DFT results

formula & method & remark & result \\
\hline
substitutional Na on the Mo site in freestanding 2H-MoS$_2$ monolayer & rev-vdW-DF2 & a lower bound, as the guest's own compounds aren't counted; not checked against measurements & E$_{form}$ of the neutral defect, Mo-rich, Na reference: bcc bulk 5.55 eV; E$_{form}$ of the neutral defect, S-rich, Na reference: bcc bulk 2.87 eV \\
CH3 on S's site in free-standing monolayer 2H-WS2 & r²SCAN+rVV10 & the same atoms are lower as another defect; not checked against measurements & formation energy when neutral (from graphite, H2 gas and α-S) 3.31 eV \\
Se adatom on a freestanding 2H-WSe$_2$ monolayer & r²SCAN+rVV10 & not checked against measurements & ΔH$_f$ (neutral, Δμ_Se = 0, bulk Se reference) 1.44 eV; E$_f$ (q = 0, W-rich) 2.25 eV; E$_f$ (q = 0, Se-rich) 1.44 eV \\
vacancy of Mo in free-standing monolayer MoSSe (Janus 2H) & rev-vdW-DF2 & not checked against measurements & E$_{form}$ (neutral, bcc Mo reference) 6.25 eV \\
substitutional Y on the Mo site in freestanding 2H-MoTe$_2$ monolayer & rev-vdW-DF2 & a lower bound, as the guest's own compounds aren't counted; not checked against measurements & formation energy E$_f$ of the neutral defect in the Mo-rich limit, relative to hcp Y -0.39 eV; formation energy E$_f$ of the neutral defect in the Te-rich limit, relative to hcp Y -0.93 eV \\
vacancy of Se in free-standing monolayer PdSe2 (pentagonal) & r²SCAN+rVV10 & not checked against measurements & ΔH$_f$ (neutral, Δμ_Se = 0, bulk Se reference) 2.12 eV; E$_f$ (q = 0, Se-rich) 2.12 eV; E$_f$ (q = 0, Pd-rich) 1.87 eV \\
S_ad on free-standing ML TiS$_3$ & rev-vdW-DF2 & depends on the cell's size; not checked against measurements & ΔH$_f$ for q = 0 with α-S as the reservoir 1.05 eV; E$_f$ (q = 0, Ti-rich) 2.43 eV; E$_f$ (q = 0, S-rich) 1.05 eV \\
free-standing hexagonal BN monolayer with one N atom replaced by CO & rev-vdW-DF2 & depends on the cell's size; not checked against measurements & formation energy when neutral (from graphite, O2 gas and N2 gas) 3.03 eV \\
Br on Se's site in free-standing monolayer 2H-MoSe2 & rev-vdW-DF2 & not checked against measurements & neutral formation energy referenced to solid Br and solid Se 1.44 eV \\
an adatom of Ga on free-standing monolayer GaTe & hybrid DFT (HSE06) & not checked against measurements & ΔH$_f$ (neutral, Δμ_Ga = 0, bulk Ga reference) 1.81 eV; E$_f$ (q = 0, Ga-rich) 1.81 eV; E$_f$ (q = 0, Te-rich) 2.74 eV \\
one Ti adatom on unsupported pentagonal single-layer PdS$_2$ & hybrid DFT (HSE06) & a hybrid suits the metal reservoir poorly; not checked against measurements & formation energy of the neutral defect relative to hcp Ti -1.04 eV \\
Bi_ad on free-standing ML GaS & r²SCAN+rVV10 & not checked against measurements & ΔH$_f$ (neutral, Δμ_Bi = 0, bulk Bi reference) 2.34 eV \\
S vacancy (V_S) in an unsupported 1T-SnS$_2$ monolayer & rev-vdW-DF2 & not checked against measurements & ΔH$_f$ for q = 0 with α-S as the reservoir 1.58 eV; E$_f$ (q = 0, Sn-rich) 1.02 eV; E$_f$ (q = 0, S-rich) 1.58 eV \\
Si substitutional at the Se site of freestanding single-layer InSe & r²SCAN+rVV10 & not checked against measurements & formation energy when neutral (from diamond-structure Si and solid Se) 3.30 eV \\
F adsorbed on free-standing monolayer 1T-PtSe$_2$ & rev-vdW-DF2 & not checked against measurements & formation energy for charge state q = 0, with F$_2$ gas as the source -1.27 eV \\
Br substituting for S in free-standing monolayer 1T-PtS$_2$ & hybrid DFT (HSE06) & a hybrid suits the metal reservoir poorly; a lower bound, as the guest's own compounds aren't counted; not checked against measurements & ΔH$_f$(q = 0), Pt-rich, Br referenced to its elemental solid 0.19 eV; ΔH$_f$(q = 0), S-rich, Br referenced to its elemental solid 0.90 eV \\
Mo adatom defect in free-standing monolayer phosphorene & rev-vdW-DF2 & the same atoms are lower as another defect; not checked against measurements & E$_{form}$ (neutral, bcc Mo reference) 2.86 eV \\
Cr substituting for Zr in free-standing monolayer 1T-ZrSe$_2$ & r²SCAN+rVV10 & depends on the cell's size; not checked against measurements & formation energy when neutral (from bcc Cr and hcp Zr) 3.12 eV \\
intra-sublayer S divacancy in free-standing 1T-phase monolayer HfS$_2$ & hybrid DFT (HSE06) & depends on the cell's size; not checked against measurements & ΔH$_f$ for q = 0 with α-S as the reservoir 8.27 eV; E$_f$ (q = 0, Hf-rich) 2.95 eV; E$_f$ (q = 0, S-rich) 8.27 eV \\